Calculated properties

ScOI (P4/m) | hybrid DFT (HSE06) | enthalpy of formation: -2.62 eV per atom
monoclinic Mo9O26 (P2/c) | r²SCAN+U | enthalpy of formation: -1.92 eV per atom; vs experimental value: Mo9O26 (phase not stated): formation enthalpy = -6531 kJ/mol, or -1.934 eV/atom
Ga4Ca (I4/mmm) | DFT (r2SCAN) | enthalpy of formation: -0.42 eV per atom
Ni2Lu2O7 (C2/m) | r²SCAN+U | enthalpy of formation: -1.92 eV per atom
AgLa2PO2 (P3m1) | DFT (r2SCAN) | enthalpy of formation: -2.34 eV per atom
AlNdCaO4 (Pnma) | hybrid DFT (HSE06) | enthalpy of formation: -3.28 eV per atom
TaTi3N4 (Pm-3m) | r²SCAN+rVV10 | enthalpy of formation: -1.81 eV per atom
BaBi2O4 (C2/c) | r²SCAN+U | enthalpy of formation: -1.89 eV per atom
InBe2LiSe4 (I-4) | hybrid DFT (HSE06) | enthalpy of formation: -0.94 eV per atom
Al2MgGeO6 (Imma) | hybrid DFT (HSE06) | enthalpy of formation: -2.62 eV per atom
Pt2Ni4W3 (Cmcm) | DFT (r2SCAN) | enthalpy of formation: -0.15 eV per atom
SnAs2O6 (P-31m) | DFT (r2SCAN) | enthalpy of formation: -1.30 eV per atom
InPt2K2 (P-3m1) | r²SCAN+rVV10 | enthalpy of formation: -0.27 eV per atom
Nb2TiO6 (P42/mnm) | r²SCAN+U | enthalpy of formation: -3.00 eV per atom
AlSr3O4F (Pnma) | r²SCAN+rVV10 | enthalpy of formation: -3.40 eV per atom
V7La23CaBO48 (Pm) | hybrid DFT (HSE06) | enthalpy of formation: -3.31 eV per atom